DFT results

We ran DFT-LDA on AlCoRu (space group Cmcm, orthorhombic) (remark: doubtful: it includes the strain energy of another functional's geometry) and found that its formation energy is -0.16 eV atom⁻¹.